crystal; space group; case; functional; DOS within ~0.4 eV of E_F [states/eV per atom]
Mg₉Si₅; P6₃/m; substitutional Ni impurity at the Si site (site 2 of 3), 1-in-10 replacement; DFT-LDA; 0.252